Within hybrid DFT (HSE06), a silicon dangling bond with three oxygen back bonds near the interface between SiO₂ and the polar surfaces of 4H-SiC (4.6 Å into the amorphous SiO2 from interface 1, the Si face, (0001), of 4H-SiC against SiO2, total charge 0, reaction: Si-H + NH3 → Si-NH2 + H2) (remark: one path at one site in one model; an end point may not be fully relaxed; the path dips below its start; not checked against measurements) is found to have an energy of the reaction's starting structure, taking the isolated uncharged passivated site plus NH₃ in vacuum as zero of 0.19 eV.
Within HISS, an unsaturated bond on a Si atom bonded to three N atoms, close to the interface of Si₃N₄ on the polar faces of GaN (1.0 Å into the amorphous Si3N4 from interface 2, the N face, (000-1), of GaN against Si3N4, total charge 0, reaction: Si-H + NH3 → Si-NH2 + H2) (remark: one path at one site in one model; not checked against measurements) is found to have an energy of the reaction's starting structure, taking the isolated uncharged passivated site plus NH₃ in vacuum as zero of 0.31 eV, a transition-state energy E_TS referenced to the isolated neutral passivated dangling bond and NH₃(g) of 2.60 eV and a relative energy of the final state (zero = neutral passivated site alone + NH₃ gas) of 1.28 eV.
Within hybrid DFT (HSE06), a Si dangling bond (backed by three Si, a model of the Pb1 centre) near the interface of SiO₂/Si(001) (0.6 Å into the Si from interface 2, total charge 0, reaction: Si-H + NH3 → Si-NH2 + H2) (remark: one path at one site in one model; an end point may not be fully relaxed; the path dips below its start; not checked against measurements) is found to have an energy of the reaction's starting structure, taking the isolated uncharged passivated site plus NH₃ in vacuum as zero of 1.18 eV.